First-principles data

At the ωB97M-V//ωB97X-D3(BJ) level, the gas-phase electron-impact dissociative ionization e + AlHCl → AlCl⁺ + H + 2e (remark: not checked against measurements) shows a thermochemical threshold energy at 0 K of 10.63 eV.
According to PBEsol, the Σ9 (111)/(-1-15)[1-10] asymmetric tilt grain boundary in CsCl-type NiAl (remark: not checked against measurements) has a grain boundary energy of 0.993 J/m².
At the r2SCAN ΔSCF on HSE06 geometries level, an O atom (bonded to 1 Al at 1.85 Å and 2 Zr at 2.04 to 2.15 Å; 2.9 Å from the defect's centre; 1.7 Å into the amorphous ZrO2 from the interface) at an O vacancy (charge 0; 3.1 Å into the amorphous ZrO2 from the interface) in a stack of non-crystalline ZrO2 layer over a non-crystalline Al2O3 underlayer (remark: atoms' shifts narrowly missed their lab check; one small model of the interface; includes a wider rearrangement of the stack) shows a core-level O 1s binding-energy shift (relative to the mean line inside the amorphous ZrO2 without the defect) of 0.69 eV.
At the HISS level, oxygen interstitial (O_i) in a-In-Ga-Zn-O with In:Ga:Zn = 4:1:1 (at a site where it rests at charge 0 as a peroxide ion, with O bonded to Ga at 1.89 Å, In at 2.26 Å, and O bonded to Zn at 1.98 Å, In at 2.21 Å, Ga at 2.21 Å, Fermi level at the conduction band minimum, against ½O2) (remark: a learned potential made the glass; not checked against measurements, and a related check on crystals missed; one site in one model; includes a lasting rearrangement of the glass) shows a formation energy (charge -2) of -2.10 eV.
At the B3LYP-D4/C-PCM level, the third transition state in the aqueous cleavage of the Hf-O bond of Hf(OH)3-OTi(OH)3 (a cluster model of doped or mixed HfO2) by F⁻ (3 further explicit waters, etchant at 1 mol/L, a path on which the metal first binds the new group; at this point: Hf-O breaks) shows a Hf-O distance (bond to the leaving group) of 3.356 Å and a magnitude of the imaginary frequency of 42 cm-1.
At the ωB97M-V//ωB97X-D3(BJ) level, the gas-phase dissociation Ru(MeCp)(dmpd)⁺ → Ru(MeCp)⁺ + dmpd (dmpd: 2,4-dimethylpentadienyl) (remark: not checked against measurements) shows a dissociation energy at 0 K of 4.14 eV.
At the HSE06-D3(BJ)//r2SCAN+rVV10 level, the reaction O-TaCl4* + H2O → O-TaCl3(OH)* + HCl (co-reactant's ligand exchange; following O-H* + TaCl5 → O-TaCl4* + HCl; the grafted Ta is bonded to one O and one OH of the surface) on amorphous InGaZnO4 with an areal OH density of 6.9 groups/nm² (cell cross-section 1.16 nm² parallel to the surface) (remark: not checked against measurements; one patch of a glass that a learned potential made; other bonds change too) shows an adsorption energy before reaction (negative if bound) of -1.08 eV.
At the r²SCAN level, hydrogen interstitial (H_i) in a-In-Ga-Zn-O with In:Ga:Zn = 2:2:1 (total charge -1, hydroxyl O with neighbours Ga (1.93 Å) and In (2.19 Å), 1.62 Å between H and the next O) (remark: a learned potential made the glass; this method's wavenumbers just missed their lab check) shows a harmonic O-H stretch wavenumber of 2993 cm-1, a O-H bond length of 1.001 Å and a Bader charge of H of 0.62 e.
At the harmonic transition-state theory on rev-vdW-DF2 level, the reaction Al(CH3CH(CH2)CH3)2(EtCp)* → Al(CH3CH(CH2)CH3)(EtCp)* + CH3CH(CH2)CH3* on Al-terminated RuAl(100) (remark: this method missed its lab check on barriers) shows a log10 of the forward rate constant in s⁻¹ (200 °C) of 6.7, a log10 of the forward rate constant in s⁻¹ (300 °C) of 7.5, a log10 of the forward rate constant in s⁻¹ (400 °C) of 8.1, a log10 of the backward rate constant in s⁻¹ (300 °C, per site at unit coverages) of 7.4 and a log10 of the reaction probability per collision from the gas (300 °C) of 0.0.
At the r²SCAN level, an O atom (bonded to 4 In; 2.70 Å from the defect) at an O vacancy (charge 0; the missing O was bonded to 1 In and 3 Zn; nearest metals In at 1.3 Å, Zn at 1.7 Å, Zn at 2.4 Å, Zn at 2.6 Å and Zn at 3.5 Å) in In-Zn-O in the amorphous phase (In:Zn at. ratio 1:2) (remark: such values missed their lab check; a learned potential made the glass) shows a quadrupole coupling C_Q of ¹⁷O of -2.27 MHz and a field-gradient asymmetry η of 0.60.
At the ωB97M-V//ωB97X-D3(BJ) level, the gas-phase dissociation SnH3(NHMe)⁺ → SnH3⁺ + NHMe (remark: not checked against measurements) shows a dissociation energy at 0 K of 2.39 eV.
According to r2SCAN+rVV10, the reaction SiH2Cl2(g) → SiHCl2* + H* (dissociative adsorption) at neighbouring atoms of two dimers in one row (bare Ge and bare Ge) on clean Si(001)-(2×1) (cell cross-section 2.36 nm² parallel to the surface) has a Si-Ge distance at the transition state (a bond that the reaction forms) of 2.69 Å, a H-Ge distance at the transition state (a bond that the reaction forms) of 1.87 Å, a Si-H distance at the transition state (a bond that the reaction breaks) of 1.65 Å and a lower bound on the transition state's imaginary frequency of 105 cm-1.
At the r2SCAN+rVV10 with PBEsol's Born charges and ε∞ level, perovskite SrTiO3 with 1 Zr for Ti in 4 formula units ((111) film at -2% biaxial strain, space group P1, pseudocubic axes a ≤ b ≤ c, single domain at 0 K and fixed strain) (remark: this method missed its lab check; for one orientation of the dopants; seems to include a switch that may be irreversible; the cell is polar, so this may be a frozen ferroelectric's response; omits the quantum motion that keeps real SrTiO3 non-polar) shows a permittivity between fields of ±1 MV/cm (normal to the film) of 207, a polarization induced by 1 MV/cm (normal to the film, in the stiffer sense) of 8.83 μC/cm² and an energy density stored at 1 MV/cm (normal to the film, in the stiffer sense) of 3.56 J/cm³.
At the transition-state theory on CCSD(T)//PBE0-D3(BJ) level, the gas-phase reaction Si(iPr)(NMe2)3 → SiH(NMe2)3 + propene (remark: not checked against measurements) shows a log10 of the high-pressure rate constant in s⁻¹ (200 °C) of -27.0, a log10 of the high-pressure rate constant in s⁻¹ (300 °C) of -20.1 and a log10 of the high-pressure rate constant in s⁻¹ (400 °C) of -15.2.
According to r2SCAN ΔSCF on r2SCAN+rVV10 geometries, a C atom (in C2H5S; bonded to 2 H, C and S) of the adsorbed product of the step EtSH → SEt* + H* (EtSH dissociates at a bond to H) on Mo(110) (clean surface) (surface coverage 0.89 nm⁻²) (remark: its lab check passed, but had no case like this; the product may have lower forms) has a core-level C 1s binding energy (from the Fermi level, calibrated to one measured line) of 284.96 eV.
At the RPBE//rev-vdW-DF2 level, CH2C(CH)N* on Al-terminated θ-CuAl2(001) (remark: the same calculation in rev-vdW-DF2 missed its lab check; the surface itself rearranges) shows a formation energy (against CH4(g), NH3(g) and H2(g)) of 4.02 eV.
At the PBEsol with a finer k-mesh on r2SCAN+rVV10 geometries level, a capacitor at V = 0 (film: wurtzite AlN (0001), both electrodes: CoSi2 (001) with Si termination) (8 cation monolayers, fluorite-structured CoSi2 epitaxially strained to the film, atomically sharp interfaces, single domain) (remark: the same calculation in r2SCAN+rVV10 missed its lab check; an electrode reconstructed; includes any change in the interface's bonding) shows a change in the electron barrier on polarization switching (pointing away from the electrode minus toward it) of -1.07 eV.
At the harmonic transition-state theory on RPBE//rev-vdW-DF2 level, the reaction Ni(Me-amd)* → Ni* + Me-amd* on Ni/Si-terminated NiSi(111) (Me-amd: N,N'-dimethylacetamidinate) shows a log10 of the forward rate constant in s⁻¹ (200 °C) of 4.7, a log10 of the forward rate constant in s⁻¹ (300 °C) of 6.0, a log10 of the forward rate constant in s⁻¹ (400 °C) of 6.9 and a log10 of the backward rate constant in s⁻¹ (300 °C, per site at unit coverages) of 8.1.
According to rev-vdW-DF2//r2SCAN+rVV10, C2H2 adsorbed on hydroxylated α-Al2O3(0001), with 15.3 bridging OH per nm² (coverage 0.73 per nm², intact) (remark: not checked against measurements) has an adsorption energy (negative if bound) of -0.32 eV.
According to r2SCAN+rVV10, a free-standing (111) film of 8 cation layers cut from polar orthorhombic (Pca21) Hf0.5Zr0.5O2 (polar axis c, Hf and Zr in alternate planes, in-plane lattice relaxed, with areas as cut, bare) (remark: not checked against measurements) has a mean bond length in cation layer 7 (counted from the polarization's positive face) of 2.129 Å and a mean bond length in cation layer 8 (counted from the polarization's positive face) of 2.111 Å.
According to RPBE//rev-vdW-DF2, the dissociation step Mo(NH2)(HF)F2(ad) → Mo(NH2)F2(ad) + HF(ad) on β-Mo2N(001) with mixed Mo/N termination (remark: this method puts whole depositions too far uphill) has a reaction energy (each species adsorbed separately) of -0.14 eV.
According to LDA, wurtzite Al0.67Sc0.33N containing 16.7 at.% gallium relative to total cations (no applied stress, one quasirandom Al24Sc16Ga8N48 supercell, lowest-energy route found for polarity inversion of 48 f.u., path unconstrained) (remark: not checked against measurements) has a switching barrier of 68.1 meV per formula unit.
According to r²SCAN, V(O)–V(O) in rutile germanium dioxide [P4_2/mnm] (ground-state structure at each charge state q) (remark: not checked against measurements) has a relaxation volume (charge +1, Fermi level at the valence band top) of 5.6 Å³ and a relaxation volume (charge +1, Fermi level at the conduction band bottom) of 13.8 Å³.
At the r2SCAN+rVV10 level, cerium-doped HfO2 in the polar Pca2_1 phase, Ce on 12.5% of cation sites (film orientation (001), 0% biaxial strain, Hf28Ce4O64 simulation cell, one quasi-random structure) shows a volume per cation site of 34.14 Å³, a mean polar displacement of the anions from their fluorite sites of 0.267 Å and a mean in-plane stress (positive if tensile) of 0.0 GPa.
At the r2SCAN+rVV10 level, the reaction SiH2I2 → SiH2I* + I* at a full inhibitor layer of butanethiol (bound by BuSH → C4H9* + S* + ½ H2; 2.7 per nm²) on bare W(110) (1.48 nm² cell) (remark: not checked against measurements; the inhibitors move aside, over an unknown barrier; the top may be a constrained point on the way into the layer) shows a transition-state energy (relative to the separated reactants) of 0.36 eV.
According to PBEsol + Boltzmann transport with a constant relaxation time, Pb2P3O10 [Cm] (r2SCAN structure, axes c < a < b) (remark: the same calculation in r2SCAN missed its lab check on Hall coefficients for a constant mean free path; a component's sign depends on the scattering that is assumed; so anisotropic that a polycrystal's value can lie far from the mean) has an ordinary weak-field Hall coefficient at 295 K (negative if electron-like) (averaged over directions) of 3.19 ×10⁻¹⁰ m³/C.
According to r2SCAN-D4//ωB97X-D3(BJ), the gas-phase dissociative ionization e⁻ + SiCl3(Me-amd) → SiCl2(Me-amd)⁺ + Cl + 2 e⁻ (Me-amd: N,N'-dimethylacetamidinato) (remark: not checked against measurements) has a thermochemical threshold energy at 0 K of 9.47 eV.
According to r²SCAN, O(i) in TiSi (titanium monosilicide) [Pnma] (most favorable position, O surrounded by 1 Si and 3 Ti atoms, with respect to O in gaseous O2) (remark: not checked against measurements) has a solution energy (without zero-point energy) of -1.31 eV and a solution energy (with zero-point energy) of -1.27 eV.
According to r²SCAN, a single H atom inserted into amorphous Cu50Zr50 (single-cell value, topmost saddle of the optimal percolation path, neighbors Zr (1.95 Å), Zr (1.97 Å), Zr (2.00 Å)) (remark: a learned potential made the glass) has a Bader charge of H of -0.85 e, a rough partial volume of H of 3.3 Å³ and a largest displacement of a host atom (one of Zr) of 0.13 Å.
According to transition-state theory on HSE06-D3(BJ)//r2SCAN+rVV10, the reaction O-H* + Ru(EtCp)2 → O-Ru(EtCp)* + EtCpH (Ru(EtCp)2 = bis(ethylcyclopentadienyl)ruthenium) at a full inhibitor layer of (dimethylamino)trimethylsilane (bound by SiMe3(NMe2) + H* → SiC3H9* + C2H7N; 2.7 per nm²), less one molecule per cell, on native oxide of tungsten, modeled as amorphous WO3 with 4.1 OH per nm² (1.46 nm² surface unit cell, gas-phase pressure of 10 Pa) (remark: not checked against measurements; no saddle was found; one patch of a glass that a learned potential made; the products lie above the transition state; with estimated vibrations) has a log10 of the net rate per site in s⁻¹, ignoring competing reactions (150 °C) of -28.6, a log10 of the net rate per site in s⁻¹, ignoring competing reactions (250 °C) of -23.4 and a log10 of the net rate per site in s⁻¹, ignoring competing reactions (350 °C) of -19.9.
According to transition-state theory on RPBE//r2SCAN+rVV10, the etch step (*N)2GeF2 + H2O(g) → (*N)GeF2(OH) + *NH (H2O breaking the Ge-N back bond; once the site has reacted with 1 HF; Ge in place of the reacting Si atom; the site also has a dative bond to *NH2) on (0001) surface of β-Si3N4 terminated by NH2 (6.0 nm⁻²) and NH (6.0 nm⁻²) (computational cell spanning 1.50 nm² in the surface plane) (remark: r2SCAN+rVV10 missed its lab check on barriers; a higher saddle may lie on the way) has a log10 of the rate of crossing the barrier in s⁻¹ (from the gas at 1 Torr, per free site, 25 °C) of -21.5, a log10 of the rate of crossing the barrier in s⁻¹ (from the gas at 1 Torr, per free site, 250 °C) of -11.6, a log10 of the rate of crossing the barrier in s⁻¹ (from the gas at 1 Torr, per free site, 600 °C) of -6.3, a log10 of the rate constant of crossing the barrier in s⁻¹ (from the adsorbed state, 25 °C) of -13.8 and a log10 of the rate constant of crossing the barrier in s⁻¹ (from the adsorbed state, 250 °C) of -2.6.
At the rev-vdW-DF2 level, the bond scission of adsorbed CH2N that gives HCN* and H* on ruthenium (10-15) (remark: this method missed its lab check) shows an activation barrier from the adsorbed reactant of 0.25 eV.